Calculated properties

Calculations on Y₃WO₇ in #20 with r²SCAN yield a volumetric mass density of 6.51 g/cm3, a decomposition energy (negative if stable) of 52 meV atom⁻¹ and a cohesive energy (E_coh) of 7.05 eV atom⁻¹.

With r²SCAN, we obtain for CsCl-type VMn (spin polarization neglected) a volumetric mass density of 7.57 g/cm3, a cohesive energy (E_coh) of 4.10 eV atom⁻¹ and a Fermi-level density of states of 0.24 per eV per atom.

With r²SCAN, we obtain for KYP₂O₇ in #63 a volumetric mass density of 3.10 g/cm3, a decomposition energy (negative if stable) of 14 meV atom⁻¹ and a cohesive energy (E_coh) of 5.78 eV atom⁻¹.

Calculations on AsSe2 in C2 with r2SCAN+D4 yield a volumetric mass density of 4.75 g/cm3 and a decomposition energy (negative if stable) of 13 meV atom⁻¹.

With r²SCAN, we obtain for Sc3AlN2 in P63/mmc a volumetric mass density of 3.62 g/cm3, a decomposition energy (negative if stable) of 59 meV atom⁻¹, a cohesive energy (E_coh) of 5.78 eV atom⁻¹ and a Fermi-level density of states of 0.35 per eV per atom.

Calculations on PrMg₄Pd₂ in #136 with r²SCAN yield a volumetric mass density of 5.08 g/cm3, a decomposition energy (negative if stable) of 17 meV atom⁻¹ and a Fermi-level density of states of 0.51 per eV per atom.

With r²SCAN, we obtain for Mg₂NiScPO₃ in #129 a volumetric mass density of 3.62 g/cm3, a decomposition energy (negative if stable) of 475 meV atom⁻¹, a cohesive energy (E_coh) of 5.07 eV atom⁻¹ and a Fermi-level density of states of 0.19 per eV per atom.

Calculations on BiIn3S6 in P21/m with r2SCAN+rVV10 yield a volumetric mass density of 5.37 g/cm3, a decomposition energy (negative if stable) of 25 meV atom⁻¹ and a cohesive energy (E_coh) of 3.57 eV atom⁻¹.